DFT results

When one impact of a neutral 25 eV Ar atom on β-phase Si₃N₄(0001) bearing NH₂ and NH at 6.0 and 6.0 per nm², after addition of HCl at 2.7 per nm² (incident along the normal, on a line that passes 1.67 Å from Cl 1.9 Å above the top and 1.51 Å from H 0.5 Å above the top, slab at 0 K, at the moment of the greatest force on the projectile) is calculated with r²SCAN (remark: not checked against measurements; one trajectory, not a mean), the E_pot − E_pot(slab at rest, projectile at ∞) is 9.08 eV.
When one impact of a neutral 50 eV Ar atom on dimerized Si(100) (2×1) with a single Br chemisorbed on every dimer atom (incident at 30° from the normal, on a line that passes 1.73 Å from Br 2.1 Å above the top and 1.54 Å from Si 1.2 Å below the top, slab at 0 K, at the moment of the greatest force on the projectile) is calculated with r²SCAN+rVV10 on r²SCAN geometries (remark: not checked against measurements; one trajectory, not a mean), the E_pot − E_pot(slab at rest, projectile at ∞) is 23.03 eV.
We ran PBEsol on r²SCAN geometries on one impact of a neutral 50 eV Ar atom on amorphous SiO2 with 1.4 free OH per nm² (incident at 75° from the normal, on a line that passes 1.09 Å from O 0.7 Å below the top and 0.87 Å from Si 1.7 Å below the top, slab at 0 K, at the moment of the greatest force on the projectile) (remark: not checked against measurements; one trajectory, not a mean; a learned potential made the glass) and found that its E_pot − E_pot(slab at rest, projectile at ∞) is 18.41 eV.